- magnesium cadmium zinc sulfide (MgCdZn2S4) (space group P3m1, No. 156): HSE06@PBE theoretical electronic band gap 2.73 eV